At the AMSET without the carriers' screening of phonons (r2SCAN's bands fitted to HSE06's, with spin-orbit coupling) level, Co$_4$Sn$_3$Ge$_3$Te$_6$ (R$\bar{3}$, no. 148) (temperature: 300, bands: hse06, carriers: electrons, doping: 19) shows a μ$_e$ (AMSET, 300 K) of 39 cm2/V·s, an electron mobility μ$_e$ at room temperature along the second-highest-mobility axis (AMSET) of 39 cm2/V·s, a Fröhlich scattering fraction for electrons in the impurity-free crystal at room temperature of 87 %, a 1/τ$_{POP}$ (electrons, pure crystal, 300 K) of 28.0 per ps, an electron mobility at n = 10¹⁹ cm⁻³ and 300 K (AMSET) of 28 cm2/V·s and an n-type electrical conductivity from AMSET at a carrier density of 10¹⁹ cm⁻³ and T = 300 K of 45 S/cm.
At the AMSET without the carriers' screening of phonons (r2SCAN's bands fitted to HSE06's, with spin-orbit coupling) level, NaSr$_2$Zr$_2$TaN$_6$ (C2/m, no. 12) (temperature: 300, bands: hse06, carriers: electrons, doping: 19) shows a μ$_e$ (AMSET, 300 K) of 145 cm2/V·s, an electron mobility μ$_e$ at room temperature along the second-highest-mobility axis (AMSET) of 190 cm2/V·s, a Fröhlich scattering fraction for electrons in the impurity-free crystal at room temperature of 98 %, a 1/τ$_{POP}$ (electrons, pure crystal, 300 K) of 32.5 per ps, an electron mobility at n = 10¹⁹ cm⁻³ and 300 K (AMSET) of 90 cm2/V·s and an n-type electrical conductivity from AMSET at a carrier density of 10¹⁹ cm⁻³ and T = 300 K of 144 S/cm.
At the AMSET without the carriers' screening of phonons (r2SCAN's bands fitted to HSE06's, with spin-orbit coupling) level, AgAuInAlTe$_4$ (I$\bar{4}$, no. 82) (temperature: 300, bands: hse06, carriers: electrons, doping: 19) shows a μ$_e$ (AMSET, 300 K) of 745 cm2/V·s, an electron mobility μ$_e$ at room temperature along the second-highest-mobility axis (AMSET) of 745 cm2/V·s, a Fröhlich scattering fraction for electrons in the impurity-free crystal at room temperature of 96 %, a 1/τ$_{POP}$ (electrons, pure crystal, 300 K) of 21.4 per ps, an electron mobility at n = 10¹⁹ cm⁻³ and 300 K (AMSET) of 401 cm2/V·s and an n-type electrical conductivity from AMSET at a carrier density of 10¹⁹ cm⁻³ and T = 300 K of 642 S/cm.
At the AMSET (r2SCAN's bands fitted to HSE06's, with spin-orbit coupling) level, TlAlO$_3$ (P6$_3$/mmc, no. 194) (temperature: 300, bands: hse06, carriers: electrons, doping: 19) shows a μ$_e$ (AMSET, 300 K) of 305 cm2/V·s, an electron mobility μ$_e$ at room temperature along the second-highest-mobility axis (AMSET) of 302 cm2/V·s, a Fröhlich scattering fraction for electrons in the impurity-free crystal at room temperature of 98 %, a 1/τ$_{POP}$ (electrons, pure crystal, 300 K) of 20.9 per ps, an electron mobility at n = 10¹⁹ cm⁻³ and 300 K (AMSET) of 180 cm2/V·s and an n-type electrical conductivity from AMSET at a carrier density of 10¹⁹ cm⁻³ and T = 300 K of 288 S/cm.
At the AMSET without the carriers' screening of phonons (r2SCAN's bands fitted to HSE06's, with spin-orbit coupling) level, KNaSn2Sb2 (P3m1) (temperature: 300, bands: hse06, carriers: electrons, doping: 19) shows a μ$_e$ (AMSET, 300 K) of 244 cm2/V·s, an electron mobility μ$_e$ at room temperature along the second-highest-mobility axis (AMSET) of 300 cm2/V·s, a Fröhlich scattering fraction for electrons in the impurity-free crystal at room temperature of 93 %, a 1/τ$_{POP}$ (electrons, pure crystal, 300 K) of 27.0 per ps, an electron mobility at n = 10¹⁹ cm⁻³ and 300 K (AMSET) of 172 cm2/V·s and an n-type electrical conductivity from AMSET at a carrier density of 10¹⁹ cm⁻³ and T = 300 K of 275 S/cm.
According to AMSET without the carriers' screening of phonons (r2SCAN's bands fitted to HSE06's, with spin-orbit coupling), TlScSe$_2$ (P6$_3$/mmc, no. 194) (temperature: 300, bands: hse06, carriers: electrons, doping: 19) has a μ$_e$ (AMSET, 300 K) of 21 cm2/V·s, an electron mobility μ$_e$ at room temperature along the second-highest-mobility axis (AMSET) of 24 cm2/V·s, a Fröhlich scattering fraction for electrons in the impurity-free crystal at room temperature of 98 %, a 1/τ$_{POP}$ (electrons, pure crystal, 300 K) of 118.1 per ps, an electron mobility at n = 10¹⁹ cm⁻³ and 300 K (AMSET) of 18 cm2/V·s and an n-type electrical conductivity from AMSET at a carrier density of 10¹⁹ cm⁻³ and T = 300 K of 28 S/cm.
According to AMSET (r2SCAN's bands fitted to HSE06's, with spin-orbit coupling), Zn$_2$Ga$_3$RhO$_8$ (R$\bar{3}$m, no. 166) (temperature: 300, bands: hse06, carriers: electrons, doping: 19) has a μ$_e$ (AMSET, 300 K) of 190 cm2/V·s, an electron mobility μ$_e$ at room temperature along the second-highest-mobility axis (AMSET) of 189 cm2/V·s, a Fröhlich scattering fraction for electrons in the impurity-free crystal at room temperature of 96 %, a 1/τ$_{POP}$ (electrons, pure crystal, 300 K) of 28.8 per ps, an electron mobility at n = 10¹⁹ cm⁻³ and 300 K (AMSET) of 129 cm2/V·s and an n-type electrical conductivity from AMSET at a carrier density of 10¹⁹ cm⁻³ and T = 300 K of 206 S/cm.
According to AMSET (r2SCAN's bands fitted to HSE06's, with spin-orbit coupling), Zn$_2$In$_3$GaO$_8$ (R$\bar{3}$m, no. 166) (temperature: 300, bands: hse06, carriers: electrons, doping: 19) has a μ$_e$ (AMSET, 300 K) of 261 cm2/V·s, an electron mobility μ$_e$ at room temperature along the second-highest-mobility axis (AMSET) of 270 cm2/V·s, a Fröhlich scattering fraction for electrons in the impurity-free crystal at room temperature of 98 %, a 1/τ$_{POP}$ (electrons, pure crystal, 300 K) of 26.4 per ps, an electron mobility at n = 10¹⁹ cm⁻³ and 300 K (AMSET) of 173 cm2/V·s and an n-type electrical conductivity from AMSET at a carrier density of 10¹⁹ cm⁻³ and T = 300 K of 278 S/cm.
According to AMSET without the carriers' screening of phonons (r2SCAN's bands fitted to HSE06's, with spin-orbit coupling), Sn2SbTe2 (R3m) (temperature: 300, bands: hse06, carriers: electrons, doping: 19) has a μ$_e$ (AMSET, 300 K) of 1304 cm2/V·s, an electron mobility μ$_e$ at room temperature along the second-highest-mobility axis (AMSET) of 1793 cm2/V·s, a Fröhlich scattering fraction for electrons in the impurity-free crystal at room temperature of 72 %, a 1/τ$_{POP}$ (electrons, pure crystal, 300 K) of 10.0 per ps, an electron mobility at n = 10¹⁹ cm⁻³ and 300 K (AMSET) of 844 cm2/V·s and an n-type electrical conductivity from AMSET at a carrier density of 10¹⁹ cm⁻³ and T = 300 K of 1365 S/cm.
At the AMSET without the carriers' screening of phonons (r2SCAN's bands fitted to HSE06's, with spin-orbit coupling) level, Cu$_9$Sc$_5$Se$_{12}$ (P31m, no. 157) (temperature: 300, bands: hse06, carriers: electrons, doping: 19) shows a μ$_e$ (AMSET, 300 K) of 31 cm2/V·s, an electron mobility μ$_e$ at room temperature along the second-highest-mobility axis (AMSET) of 41 cm2/V·s, a Fröhlich scattering fraction for electrons in the impurity-free crystal at room temperature of 92 %, a 1/τ$_{POP}$ (electrons, pure crystal, 300 K) of 62.7 per ps, an electron mobility at n = 10¹⁹ cm⁻³ and 300 K (AMSET) of 23 cm2/V·s and an n-type electrical conductivity from AMSET at a carrier density of 10¹⁹ cm⁻³ and T = 300 K of 37 S/cm.
According to AMSET, without screening, in r2SCAN with spin-orbit coupling, Ba$_2$SiSb$_4$ (I$\bar{4}$2d, no. 122) (temperature: 300, carriers: electrons, doping: 19) has a μ$_e$ (AMSET, 300 K) of 35 cm2/V·s, a thermoelectric power from AMSET for 10¹⁹ electrons/cm³ at room temperature of -328 μV K⁻¹ and a peak n-type thermoelectric power factor S²σ at room temperature from AMSET of 11.0 μW/(cm K²).
According to AMSET without the carriers' screening of phonons (r2SCAN's bands fitted to HSE06's, with spin-orbit coupling), ScInSe2 (R-3m) (temperature: 300, bands: hse06, carriers: electrons, doping: 19) has a μ$_e$ (AMSET, 300 K) of 26 cm2/V·s, an electron mobility μ$_e$ at room temperature along the second-highest-mobility axis (AMSET) of 19 cm2/V·s, a Fröhlich scattering fraction for electrons in the impurity-free crystal at room temperature of 97 %, a 1/τ$_{POP}$ (electrons, pure crystal, 300 K) of 116.3 per ps, an electron mobility at n = 10¹⁹ cm⁻³ and 300 K (AMSET) of 24 cm2/V·s and an n-type electrical conductivity from AMSET at a carrier density of 10¹⁹ cm⁻³ and T = 300 K of 38 S/cm.